Formula; Symmetry; Method; Remark; Energy of mixing ΔE_mix (reference states: ZrMnCoGe and ZrMnCoSi, both in space group F-43m) [meV atom⁻¹]
Co3Mn3Zr3SiGe2; Imm2; LDA; doubtful: it includes the strain energy of another functional's geometry; -0.550
Zr3Mn3Co3Si2Ge; Imm2; optB88-vdW; doubtful: it includes the strain energy of another functional's geometry; -0.189